Computed values

1. low-density a-InGaZnO$_4$ model with ρ = 5.53 g·cm⁻³, Ga atom (neighbours O at 1.90, 1.93, 1.93 and 1.98 Å; H at 1.68 Å; nearest metal Zn at 3.03 Å; 1.68 Å from the defect) at an O vacancy holding one H (charge -1; as H on metal; the missing O was bonded to 2 In and 1 Ga; nearest metals In at 1.4 Å, In at 2.1 Å, Ga at 2.7 Å, Ga at 3.2 Å and Zn at 3.2 Å): DFT-r2SCAN (remark: not checked against measurements; a learned potential made the glass; it may ionize in a larger cell; metals trap two of the electrons, and in HSE06 such forms are almost never as stable as charge +1; without the cell's charged background, about 0.2 eV higher per unit of positive charge; with the core hole its sign may differ) Ga 1s XPS binding energy shift (initial-state approximation) referenced to the mean of all Ga sites in the defect-free film -0.19 eV, Ga 1s binding energy shift in the initial-state approximation, relative to the same atom without the defect -0.16 eV